compound  symmetry  theory  remark  total energy with respect to the Cm structure [meV atom⁻¹]
ordered Mg₀.₅Cd₀.₅Te  I4̄2d, tetragonal  GGA-PBEsol  -  -2.10
NbVO₄  I4̄m2, tetragonal  DFT-LDA  doubtful: it includes the strain energy of another functional's geometry  14.99
SiGe  P63/mmc  PBE+D2  doubtful: it includes the strain energy of another functional's geometry  290.6
B1 SiC  -  GFN1-xTB (tight binding)  -  158.3
ordered Si₀.₅Sn₀.₅  Fm3̄m, cubic  GFN1-xTB (tight binding)  -  -46.68
BAlN₂  P3m1, trigonal  GGA-PBEsol  -  41.96
InAlN2  Pna21  GGA-PBEsol  -  -77.94
ilmenite-type SnZnO₃  R3̄, rhombohedral  r²SCAN  doubtful: it includes the strain energy of another functional's geometry  -177.5
ordered Mg₀.₅Zn₀.₅O  P3m1, trigonal  rigid-ion Morse (force field)  -  0.34
Zn2SSe  R3m  r²SCAN  doubtful: it includes the strain energy of another functional's geometry  5.84
ilmenite-type ZnSiO₃  R3̄, rhombohedral  rigid-ion Morse (force field)  -  -91.17
SnGe  P63mc  SCAN  doubtful: it includes the strain energy of another functional's geometry  -26.43
NaLaZr2O6  Fm-3m  LDA (VWN)  doubtful: it includes the strain energy of another functional's geometry  112.0
SiO₂  I4₁/amd, tetragonal  r²SCAN  doubtful: it includes the strain energy of another functional's geometry  194.5
perovskite SnCdO₃  -  SevenNet-0 (machine-learned potential)  -  -95.43
ordered In₀.₅Al₀.₅Sb  P4̄m2, tetragonal  GGA-PBEsol  -  -7.36